Simulation summary

Within r²SCAN-D4/SMD//B3LYP-D4, the aqueous-phase reaction between S(O)2(OH)(OOH) and Si(OH)3(CH2SiH3) forming H2SO4 and Si(OH)3(OCH2SiH3) (1 M undissociated species in pure water, implicit solvent only) (remark: checked against only a few measurements) is found to have a Gibbs energy of reaction at 25 °C of -318.1 kJ/mol.

the aqueous reaction H3PO4 + GeF(OH)3 → HF + P(O)(OH)2(OGe(OH)3) (undissociated molecules at 1 mol/L in pure water, no explicit solvent) was studied in ωB97M-V/C-PCM//B3LYP-D4 (remark: checked against only a few measurements), where its Gibbs energy of reaction at 25 °C equals 26.6 kJ/mol.

the reaction in water with reactants H3PO4 and SiF(OH)2(OSiH3) and products SiF(OH)2(OP(O)(OH)2) and SiH3(OH) (1 M undissociated species in pure water, implicit solvent only) was studied in PBE0-D3(BJ)/SMD//B3LYP-D4 (remark: checked against only a few measurements), where its Gibbs energy of reaction at 25 °C equals 16.9 kJ/mol.

Within r²SCAN-D4/SMD//B3LYP-D4, the aqueous reaction HF + SiF2(OSiH3)2 → SiF3(OSiH3) + SiH3(OH) (undissociated molecules at 1 mol/L in pure water, no explicit solvent) (remark: checked against only a few measurements; the continuum hydrates HF too weakly) is found to have a Gibbs energy of reaction at 25 °C of -17.3 kJ/mol.

Within r²SCAN-D4/SMD//B3LYP-D4, the aq. reaction yielding H2O + Si(OH)3(OS(O)2(OH)) from H2SO4 + Si(OH)4 (1 M undissociated species in pure water, implicit solvent only) (remark: checked against only a few measurements) is found to have a Gibbs energy of reaction at 25 °C of 15.1 kJ/mol.

Within LC-ωPBE-D3(BJ)/SMD//B3LYP-D4, the aqueous-phase reaction between H2O and GeHF(SiH3)2 forming GeHF(OH)(SiH3) and SiH4 (1 M undissociated species in pure water, implicit solvent only) (remark: checked against only a few measurements) is found to have a Gibbs energy of reaction at 25 °C of -25.9 kJ/mol.

the reaction H2SO4 + Ge(OH)3(OGe(OH)3) → S(O)2(OH)(OGe(OH)3) + Ge(OH)4 in water (1 M undissociated species in pure water, implicit solvent only) was studied in ωB97M-V/C-PCM//B3LYP-D4 (remark: checked against only a few measurements), where its Gibbs energy of reaction at 25 °C equals 6.0 kJ/mol.

Within PBE0-D3(BJ)/SMD//B3LYP-D4, the reaction in water with reactants H2SO4 and Si(OH)3(OSiF3) and products SiF3(OS(O)2(OH)) and Si(OH)4 (1 M undissociated species in pure water, implicit solvent only) (remark: checked against only a few measurements) is found to have a Gibbs energy of reaction at 25 °C of 49.6 kJ/mol.

Within r²SCAN-D4/SMD//B3LYP-D4, the aq. reaction yielding SiH3(NH2) + Si(OH)(OSiH3)2(OP(O)(OH)2) from H3PO4 + Si(OH)(OSiH3)2(NHSiH3) (1 M undissociated species in pure water, implicit solvent only) (remark: checked against only a few measurements) is found to have a Gibbs energy of reaction at 25 °C of -32.3 kJ/mol.

the aqueous reaction H3PO4 + Sn(OH)2(CH3)(OSn(OH)3) → Sn(OH)3(OP(O)(OH)2) + Sn(OH)3(CH3) (1 M undissociated species in pure water, implicit solvent only) was studied in ωB97M-V/C-PCM//B3LYP-D4 (remark: checked against only a few measurements), where its Gibbs energy of reaction at 25 °C equals -0.7 kJ/mol.

Within PBE0-D3(BJ)/SMD//B3LYP-D4, the reaction in water with reactants H3PO4 and SiH(SiH3)3 and products P(O)(OH)2(OSiH(SiH3)2) and SiH4 (1 M undissociated species in pure water, implicit solvent only) (remark: checked against only a few measurements) is found to have a Gibbs energy of reaction at 25 °C of -37.0 kJ/mol.

the aqueous-phase reaction between H2O and GeF(OH)2(OSiH3) forming SiH3(OH) and GeF(OH)3 (1 M undissociated species in pure water, implicit solvent only) was studied in LC-ωPBE-D3(BJ)/SMD//B3LYP-D4 (remark: checked against only a few measurements), where its Gibbs energy of reaction at 25 °C equals -1.7 kJ/mol.

Within LC-ωPBE-D3(BJ)/SMD//B3LYP-D4, the aqueous-phase reaction between H2O and Ge(SiH3)3(SiH2OH) forming SiH2(OH)2 and GeH(SiH3)3 (1 M undissociated species in pure water, implicit solvent only) (remark: checked against only a few measurements) is found to have a Gibbs energy of reaction at 25 °C of -78.0 kJ/mol.

the aqueous reaction HCl + Ga(OH)2(NH2)(H2O) → NH3 + GaCl(OH)2(H2O) (undissociated molecules at 1 mol/L in pure water, no explicit solvent) was studied in r²SCAN-D4/SMD//B3LYP-D4 (remark: checked against only a few measurements), where its Gibbs energy of reaction at 25 °C equals -23.7 kJ/mol.

Within ωB97M-V/SMD//B3LYP-D4, the aqueous-phase reaction between NH2OH and Si(OH)2(OSiH3)2 forming Si(OH)2(ONH2)(OSiH3) and SiH3(OH) (1 M undissociated species in pure water, implicit solvent only) (remark: checked against only a few measurements) is found to have a Gibbs energy of reaction at 25 °C of 19.2 kJ/mol and an electronic energy of reaction of 18.5 kJ/mol.

the aqueous reaction HCl + GaCl2(SbH2)(H2O) → GaCl3(H2O) + SbH3 (undissociated molecules at 1 mol/L in pure water, no explicit solvent) was studied in r²SCAN-D4/SMD//B3LYP-D4 (remark: checked against only a few measurements), where its Gibbs energy of reaction at 25 °C equals -49.1 kJ/mol.

Within PBE0-D3(BJ)/SMD//B3LYP-D4, the aqueous reaction HF + Si(GeH3)4 → SiF(GeH3)3 + GeH4 (undissociated molecules at 1 mol/L in pure water, no explicit solvent) (remark: checked against only a few measurements; the continuum hydrates HF too weakly) is found to have a Gibbs energy of reaction at 25 °C of -52.2 kJ/mol.

Within ωB97M-V/C-PCM//B3LYP-D4, the aqueous-phase reaction between CH3C(O)OOH and SiH2(CH3)(SiH2OH) forming CH3COOH and SiH2(CH3)(OSiH2OH) (1 M undissociated species in pure water, implicit solvent only) (remark: checked against only a few measurements) is found to have a Gibbs energy of reaction at 25 °C of -552.9 kJ/mol.

Within LC-ωPBE-D3(BJ)/SMD//B3LYP-D4, the aqueous reaction Si(OH)3(CH=CH2) + H2O → CH2(=CH2) + Si(OH)4 (1 M undissociated species in pure water, implicit solvent only) (remark: checked against only a few measurements) is found to have a Gibbs energy of reaction at 25 °C of -98.9 kJ/mol.

Within r²SCAN-D4/SMD//B3LYP-D4, the aqueous-phase reaction between Si(OH)3(OCH3) and HF forming CH3OH and SiF(OH)3 (1 M undissociated species in pure water, implicit solvent only) (remark: checked against only a few measurements; the continuum hydrates HF too weakly) is found to have a Gibbs energy of reaction at 25 °C of -46.6 kJ/mol.

Within PBE0-D3(BJ)/SMD//B3LYP-D4, the reaction in water with reactants SiF(CH3)2(OSiH3) and H3PO4 and products SiF(CH3)2(OP(O)(OH)2) and SiH3(OH) (1 M undissociated species in pure water, implicit solvent only) (remark: checked against only a few measurements) is found to have a Gibbs energy of reaction at 25 °C of 7.5 kJ/mol.

the aqueous reaction H2O2 + Ge(OH)(GeH3)3 → H2O + Ge(OH)(GeH3)2(OGeH3) (undissociated molecules at 1 mol/L in pure water, no explicit solvent) was studied in LC-ωPBE-D3(BJ)/SMD//B3LYP-D4 (remark: checked against only a few measurements), where its Gibbs energy of reaction at 25 °C equals -361.5 kJ/mol.

the aqueous reaction H8N4Si2 (SMILES N[Si]1(N)N[SiH2]N1) + H3PO4 → Si(NH2)2(NHSiH2NH2)(OP(O)(OH)2) (1 M undissociated species in pure water, implicit solvent only) was studied in ωB97M-V/C-PCM//B3LYP-D4 (remark: checked against only a few measurements), where its Gibbs energy of reaction at 25 °C equals -116.9 kJ/mol.

the aqueous reaction H3PO4 + Si(OH)(OSiH3)3 → Si(OH)(OSiH3)2(OP(O)(OH)2) + SiH3(OH) (undissociated molecules at 1 mol/L in pure water, no explicit solvent) was studied in DLPNO-CCSD(T)/CBS//B3LYP-D4 plus ωB97M-V/SMD solvation (remark: checked against only a few measurements), where its Gibbs energy of reaction at 25 °C equals 9.9 kJ/mol.